Calculated properties

amorphous InGaZnO4 (cooled at 270 K/ps), In atom (neighbours O at 2.01, 2.11, 2.15, 2.19 and 2.37 Å; nearest metal Ga at 3.00 Å; 2.38 Å from the defect) at an O vacancy (charge +2; the missing O was bonded to 1 In, 1 Ga and 2 Zn; nearest metals Ga at 2.2 Å, In at 2.4 Å, Zn at 2.7 Å, Zn at 2.9 Å and Ga at 3.3 Å) by r2SCAN meta-GGA (remark: not checked against measurements; a learned potential made the glass; without the cell's charged background, about 0.2 eV higher per unit of positive charge; with the core hole its sign may differ) -> In 1s binding energy shift in the initial-state approximation, relative to the In mean in the pristine film 0.84 eV, initial-state In 1s core-level binding energy shift relative to the same atom in the defect-free structure 0.63 eV